First-principles data

Compound; Case; Functional; Remark; Result
Ge–Si bond cleavage in GeH(SiH3)(OH)-SiH3 (a cluster model of SiGe) by F⁻ in aqueous solution; 3 extra explicit H2O, [etchant] = 1 M, direct route, no adduct; LC-ωPBE-D3(BJ)/SMD//B3LYP-D4; "this method missed its lab check; the change with temperature is unreliable; ωB97M-V's barriers for Ge and SiGe are far above those from measured etch rates"; log10 of the per-bond transition state theory rate in s⁻¹ at 80 °C in 1 M etchant -11.7
breaking of the Si-Ge bond in a cluster model of SiGe, Si(SiH3)2(OH)-GeH3, on reaction with HF in the aqueous phase; 1 M etchant, 3 more waters treated explicitly, associative channel; LC-ωPBE-D3(BJ)/SMD//B3LYP-D4; "this method missed its lab check; the change with temperature is unreliable; ωB97M-V's barriers for Ge and SiGe are far above those from measured etch rates"; log10 of the per-bond transition state theory rate in s⁻¹ at 80 °C in 1 M etchant -2.4
the aqueous oxidation of the Si-Si bond of SiH(GeH3)2-SiH3 (a cluster model of SiGe) by peracetic acid; 3 further explicit waters, etchant at 1 mol/L, one-step oxidation; r2SCAN-D4/SMD//B3LYP-D4; "this method missed its lab check; the change with temperature is unreliable"; log10 of the per-bond transition state theory rate in s⁻¹ at 80 °C in 1 M etchant 0.3
reaction in which the OH⁻ anion, accompanied by the N(CH3)4⁺ cation, splits the Si–O bond of Si(OSiH3)2(CH3)–OSiH3 (a cluster model of a low-permittivity organosilicate) in water; associative route in 1 M pre-associated etchant with 3 extra explicit solvent waters; r2SCAN-D4/SMD//B3LYP-D4; "this method missed its lab check; the change with temperature is unreliable"; log10 of the Eyring rate constant per bond (s⁻¹) at 80 °C and 1 M preassociated etchant 2.9
aqueous cleavage of the In-N bond of [In(OH)3-NH2]⁻ (a cluster model of InN in an alkali) by acid hydrolysis with H3O⁺; hydrolysis reaction, 3 additional explicit waters, etchant concentration 1 mol/L; r2SCAN-D4/SMD//B3LYP-D4; "this method missed its lab check; the change with temperature is unreliable; the metal has fewer neighbors than in many solids, so may react far more easily than its film; the metal may hold too few waters; ωB97M-V's barriers on metals are below measured ones"; "log10 of the per-bond transition state theory rate in s⁻¹ at 80 °C in 1 M etchant 6.3; log10 of the per-bond transition state theory rate in s⁻¹ at 160 °C in 1 M etchant 7.6"
aqueous cleavage of the Si-Si bond of Si(SiH3)(NH2)(OH)-SiH3 (a cluster model of silicon with nitrogen) by water; associative pathway in pure water, 3 extra explicit H2O; ωB97M-V/C-PCM//B3LYP-D4; "this method missed its lab check; the change with temperature is unreliable"; "lg(k/s⁻¹) per bond from Eyring theory in pure H2O at 80 °C -0.1; lg(k/s⁻¹) per bond from Eyring theory in pure H2O at 160 °C 0.6"
breaking of the Sn-O bond in a cluster model of SnO2, Sn(OH)3-OSn(OH)3, on reaction with HF in the aqueous phase; 1 further explicit water, etchant at 1 mol/L, a path on which the metal first binds the new group; r2SCAN-D4/SMD//B3LYP-D4; "this method missed its lab check; the change with temperature is unreliable; the metal has fewer neighbors than in many solids, so may react far more easily than its film; the metal may hold too few waters; ωB97M-V's barriers on metals are below measured ones; forms with a further bridge, which can be much lower, were left out"; log10 of the per-bond transition state theory rate in s⁻¹ at 80 °C in 1 M etchant 4.7
OH⁻-induced rupture of the Si–C bond of Si(CH2SiH3)2(OH)-CH2SiH3 (a molecular model of SiC or SiCO) in aqueous media; 1 M etchant, 3 more waters treated explicitly, associative channel; ωB97M-V/C-PCM//B3LYP-D4; "this method missed its lab check; the change with temperature is unreliable"; log10 of the per-bond transition state theory rate in s⁻¹ at 80 °C in 1 M etchant -5.0
Si-N cleavage reaction in silicon nitride wet etching by aqueous HF2⁻ (model cluster Si(NHSiH3)2(NH2)-NH2); 1 M etchant, 3 more waters treated explicitly, associative channel; ωB97M-V/C-PCM//B3LYP-D4; "this method missed its lab check; the change with temperature is unreliable; ωB97M-V's Si-N barriers are far below those from measured etch rates"; log10 of the per-bond transition state theory rate in s⁻¹ at 80 °C in 1 M etchant 3.5
aqueous oxidation of the Si-H bond of Si(SiH3)(PH2)(OH)-H (a cluster model of silicon with phosphorus) by peracetic acid; with 3 extra water molecules treated explicitly, 1 mol L⁻¹ etchant, oxidation via a multistep mechanism; ωB97M-V/C-PCM//B3LYP-D4; "this method missed its lab check; the change with temperature is unreliable"; log10 of the per-bond transition state theory rate in s⁻¹ at 80 °C in 1 M etchant -7.1
aqueous oxidation of the Ge-Ge bond of GeH2(GeH3)-GeH3 (a cluster model of germanium) by H2O2 with HF; 1 mol dm⁻³ preassociated etchant, 3 further water molecules treated explicitly, oxidation in one elementary step; ωB97M-V/C-PCM//B3LYP-D4; "this method missed its lab check; the change with temperature is unreliable; B3LYP-D4 and ωB97M-V disagree, so the saddle may be misplaced; probably too high, as this functional overestimates saddles with a long O-O bond; ωB97M-V's barriers for Ge and SiGe are far above those from measured etch rates"; log10 of the Eyring rate constant per bond (s⁻¹) at 80 °C and 1 M preassociated etchant -15.0
cleavage of the Si-N bond in Si(NH2)F2-NH2 (a Si3N4 model cluster) by aqueous F⁻; 1 M etchant, 3 more waters treated explicitly, associative channel; PBE0-D3(BJ)/SMD//B3LYP-D4; "this method missed its lab check; the change with temperature is unreliable; ωB97M-V's Si-N barriers are far below those from measured etch rates"; log10 of the per-bond transition state theory rate in s⁻¹ at 80 °C in 1 M etchant 4.2
the aqueous oxidation of the Si-H bond of Si(OSiH3)(SiH3)(OH)-H (a cluster model of silicon with oxygen) by H2O2; 3 further explicit waters, etchant at 1 mol/L, multistep oxidation; ωB97M-V/C-PCM//B3LYP-D4; "this method missed its lab check; the change with temperature is unreliable"; log10 of the per-bond transition state theory rate in s⁻¹ at 80 °C in 1 M etchant -7.0
silicon–chlorine bond hydrolysis in SiCl(OH)2-Cl by liquid water; associative pathway in pure water, 3 extra explicit H2O; PBE0-D3(BJ)/SMD//B3LYP-D4; "this method missed its lab check; the change with temperature is unreliable"; "lg(k/s⁻¹) per bond from Eyring theory in pure H2O at 80 °C 5.6; lg(k/s⁻¹) per bond from Eyring theory in pure H2O at 160 °C 5.5"
Si-Si bond oxidation step in aqueous H2O2 for SiF2-Si on a (100)-like edge of a ten-atom cage cluster cut from bulk Si and terminated with H; with 3 extra water molecules treated explicitly, 1 mol L⁻¹ etchant, oxidation via a multistep mechanism; LC-ωPBE-D3(BJ)/SMD//B3LYP-D4; "this method missed its lab check; the change with temperature is unreliable"; log10 of the per-bond transition state theory rate in s⁻¹ at 80 °C in 1 M etchant 0.1
aqueous-phase Si–O bond-breaking reaction between HF and Si(OH)3-OH; 1 M etchant, 3 more waters treated explicitly, associative channel; LC-ωPBE-D3(BJ)/SMD//B3LYP-D4; "this method missed its lab check; the change with temperature is unreliable"; log10 of the per-bond transition state theory rate in s⁻¹ at 80 °C in 1 M etchant 1.1
the aqueous cleavage of the Si-Si bond of Si(SiH3)2(OH)-SiH3 (a cluster model of silicon) by HF; 1 further explicit water, etchant at 1 mol/L, associative path; r2SCAN-D4/SMD//B3LYP-D4; "this method missed its lab check; the change with temperature is unreliable; a lower path may exist"; log10 of the per-bond transition state theory rate in s⁻¹ at 80 °C in 1 M etchant -9.2
Si–H bond oxidation in SiHF2-H by aqueous H2O2; with 3 extra water molecules treated explicitly, 1 mol L⁻¹ etchant, oxidation via a multistep mechanism; ωB97M-V/C-PCM//B3LYP-D4; "this method missed its lab check; the change with temperature is unreliable"; log10 of the per-bond transition state theory rate in s⁻¹ at 80 °C in 1 M etchant -1.6
wet-etch step in which H2SO4 in water breaks the Ge-O bond of Ge(OH)3-OSiH3 (cluster model of the oxide formed on SiGe); associative route in 1 M pre-associated etchant with 3 extra explicit solvent waters; LC-ωPBE-D3(BJ)/SMD//B3LYP-D4; "this method missed its lab check; the change with temperature is unreliable"; "log10 of the Eyring rate constant per bond (s⁻¹) at 80 °C and 1 M preassociated etchant 4.5; log10 of the Eyring rate constant per bond (s⁻¹) at 160 °C and 1 M preassociated etchant 4.2"
aqueous-phase Ge–H bond breaking by the HF2⁻ ion in Ge(GeH3)(OH)2-H (a molecular model of germanium); 1 M etchant, 3 more waters treated explicitly, associative channel; LC-ωPBE-D3(BJ)/SMD//B3LYP-D4; "this method missed its lab check; the change with temperature is unreliable; ωB97M-V's barriers for Ge and SiGe are far above those from measured etch rates"; log10 of the per-bond transition state theory rate in s⁻¹ at 80 °C in 1 M etchant -6.8
breaking of the Si-O bond in a cluster model of SiO2, Si(OH)3-OSiH3, on reaction with NH3 in the aqueous phase; 1 M etchant, 3 more waters treated explicitly, associative channel; DLPNO-CCSD(T)/CBS//B3LYP-D4 plus ωB97M-V/SMD solvation; "this method missed its lab check; the change with temperature is unreliable"; log10 of the per-bond transition state theory rate in s⁻¹ at 80 °C in 1 M etchant -7.5
the aqueous cleavage of the Zr-O bond of Zr(OH)3-OZr(OH)3 (a cluster model of ZrO2) by H2O2 (keeping its O-O bond); 3 further explicit waters, etchant at 1 mol/L, a path on which the metal first binds the new group; ωB97M-V/C-PCM//B3LYP-D4; "this method missed its lab check; the change with temperature is unreliable; the metal has fewer neighbors than in many solids, so may react far more easily than its film; the metal may hold too few waters; ωB97M-V's barriers on metals are below measured ones; forms with a further bridge, which can be much lower, were left out"; log10 of the per-bond transition state theory rate in s⁻¹ at 80 °C in 1 M etchant 1.2
acid hydrolysis of the Ge–Te bond in the GeTe cluster model GeH2(OH)-TeGeH3 by aqueous H3O⁺; 3 extra explicit H2O, [etchant] = 1 M, direct route, no adduct; ωB97M-V/C-PCM//B3LYP-D4; "this method missed its lab check; the change with temperature is unreliable; probably too high, as the hydronium must stay beside the bond"; "log10 of the per-bond transition state theory rate in s⁻¹ at 80 °C in 1 M etchant -7.2; log10 of the per-bond transition state theory rate in s⁻¹ at 160 °C in 1 M etchant -5.2"
Si-O bond breaking by OH⁻(aq) in SiO2 modeled as a Si(OSiH3)2F-OSiH3 cluster; 1 M etchant, 3 more waters treated explicitly, associative channel; DLPNO-CCSD(T)/CBS//B3LYP-D4 plus ωB97M-V/SMD solvation; "this method missed its lab check; the change with temperature is unreliable"; log10 of the per-bond transition state theory rate in s⁻¹ at 80 °C in 1 M etchant 4.0
H3O⁺-assisted HF attack on SiH3–OSiH3 (molecular model of hydrogen silsesquioxane) in water with cleavage of the Si–O bond; associative route in 1 M pre-associated etchant with 3 extra explicit solvent waters; ωB97M-V/C-PCM//B3LYP-D4; "this method missed its lab check; the change with temperature is unreliable"; log10 of the Eyring rate constant per bond (s⁻¹) at 80 °C and 1 M preassociated etchant 1.8
aqueous-phase reaction of F⁻/NH4⁺ with the low-k OSG model cluster Si(OSiH3)3–CH3 that breaks the Si–C bond; 3 extra explicit H2O, [preassociated etchant] = 1 M, direct route, no adduct; LC-ωPBE-D3(BJ)/SMD//B3LYP-D4; "this method missed its lab check; the change with temperature is unreliable"; log10 of the Eyring rate constant per bond (s⁻¹) at 80 °C and 1 M preassociated etchant -16.1
aqueous Ge–Si oxidation reaction between H2O2 and the Ge(SiH3)(OH)2–SiH3 molecular cluster model of SiGe; with 3 extra water molecules treated explicitly, 1 mol L⁻¹ etchant, oxidation via a multistep mechanism; ωB97M-V/C-PCM//B3LYP-D4; "this method missed its lab check; the change with temperature is unreliable; ωB97M-V's barriers for Ge and SiGe are far above those from measured etch rates"; log10 of the per-bond transition state theory rate in s⁻¹ at 80 °C in 1 M etchant -1.7
the aqueous cleavage of the Si-O bond of Si(OH)F2-OSi(OH)3 (a cluster model of SiO2) by HF2⁻; 3 further explicit waters, etchant at 1 mol/L, associative path; ωB97M-V/C-PCM//B3LYP-D4; "this method missed its lab check; the change with temperature is unreliable"; log10 of the per-bond transition state theory rate in s⁻¹ at 80 °C in 1 M etchant 6.1
neutral hydrolysis of the Si-O bond in the silicon oxynitride cluster model Si(NHSiH3)(OSiH3)(OH)-OSiH3 in water; associative pathway in pure water, 3 extra explicit H2O; ωB97M-V/C-PCM//B3LYP-D4; "this method missed its lab check; the change with temperature is unreliable"; "lg(k/s⁻¹) per bond from Eyring theory in pure H2O at 80 °C -2.4; lg(k/s⁻¹) per bond from Eyring theory in pure H2O at 160 °C -1.5"
aqueous cleavage of the Sn-O bond of Sn(OH)3-OZn(OH)(H2O)2 (a cluster model of an oxide of In, Ga, Zn or Sn, such as IGZO or ITO) by H3PO4; 1 M etchant, 3 more waters treated explicitly, bond from the metal to the incoming group forms first; r2SCAN-D4/SMD//B3LYP-D4; "this method missed its lab check; the change with temperature is unreliable; the metal has fewer neighbors than in many solids, so may react far more easily than its film; the metal may hold too few waters; ωB97M-V's barriers on metals are below measured ones; forms with a further bridge, which can be much lower, were left out"; "log10 of the per-bond transition state theory rate in s⁻¹ at 80 °C in 1 M etchant 3.7; log10 of the per-bond transition state theory rate in s⁻¹ at 160 °C in 1 M etchant 5.1"
Si–O bond cleavage in the silicon oxynitride cluster model Si(NH2)2(OH)-OSiH3 by HF in aqueous solution; 1 M etchant, 3 more waters treated explicitly, associative channel; LC-ωPBE-D3(BJ)/SMD//B3LYP-D4; "this method missed its lab check; the change with temperature is unreliable; probably overstates the barrier, as another protonated group would leave first"; log10 of the per-bond transition state theory rate in s⁻¹ at 80 °C in 1 M etchant 1.7
HF2⁻-induced Si–Si cleavage of SiH2(OH)-SiF3 in water (cluster model for Si); 1 M etchant, 3 more waters treated explicitly, associative channel; DLPNO-CCSD(T)/CBS//B3LYP-D4 plus ωB97M-V/SMD solvation; "this method missed its lab check; the change with temperature is unreliable"; log10 of the per-bond transition state theory rate in s⁻¹ at 80 °C in 1 M etchant 6.3